First-principles data

ErMn2B6 in Immm, wavelength: 633, thickness: 10
functional: r2SCAN
CIELAB yellow-blue coordinate b*: 4
C*: 4
flat-surface solar absorptance: 45 %
T$_{vis}$ (daylight, 10 nm thick film): 25 %
spectral bandwidth of optical hyperbolicity: 0.00 eV
polarization-dependent reflectance difference (633 nm): 9 points

Hf3O in R-3c, wavelength: 555, thickness: 200
functional: PBEsol
CIELAB yellow-blue coordinate b*: -1
C*: 2
flat-surface solar absorptance: 45 %
T$_{vis}$ (daylight, 200 nm thick film): 0.00 %
spectral bandwidth of optical hyperbolicity: 0.00 eV
polarization-dependent reflectance difference (555 nm): 4 points

RhCa$_{3}$C$_{4}$ in C2/m, #12, wavelength: 1240, thickness: 10
functional: r2SCAN
CIELAB yellow-blue coordinate b*: -2
C*: 3
flat-surface solar absorptance: 69 %
T$_{vis}$ (daylight, 10 nm thick film): 53 %
spectral bandwidth of optical hyperbolicity: 0.00 eV
polarization-dependent reflectance difference (1240 nm): 34 points

FeNb$_{8}$ in R$\bar{3}$, #148, wavelength: 633, thickness: 10
functional: r2SCAN+rVV10
CIELAB yellow-blue coordinate b*: 4
C*: 4
flat-surface solar absorptance: 29 %
T$_{vis}$ (daylight, 10 nm thick film): 18 %
spectral bandwidth of optical hyperbolicity: 0.00 eV
polarization-dependent reflectance difference (633 nm): 2 points